| formula | symmetry | case | method | result |
|---|---|---|---|---|
| L10 NiPd | P4/mmm | - | PBEsol | magnetization M 0.54 Bohr magnetons per atom |
| zircon-type HfSiO₄ | - | - | PBE0@PBE | calculated smallest direct gap 8.414 eV |
| La₄Zr₂SiO₁₂ | R-3, #148 | - | r2SCAN | atomic volume 12.7 Å^3/atom |
| MgCdZn₂O₄ (110) | Amm2, #38 | 7.7 Å slab | HSEsol | calculated smallest direct gap 1.947 eV |